Crystal; Case; Theory; Re-Cl distance (bond that the reaction breaks) [Å]; Re-Cl Mayer bond order (bond that the reaction breaks); Re-Si distance (bond that the reaction forms) [Å]; Re-Si Mayer bond order (bond that the reaction forms); Si-Cl distance (bond that the reaction forms) [Å]; Si-Cl Mayer bond order (bond that the reaction forms)
entrance-channel complex for gas-phase formation of Re(SiCl₃)Cl₄ from ReCl₅ and SiCl₂ by insertion; spin triplet; ωB97X-D3(BJ); 2.46; 0.57; 3.43; 0.02; 2.34; 0.66